KTaO(P2O7) (P21/c, #14) by r2SCAN -> elastic shear modulus 22 GPa, Young modulus 54 GPa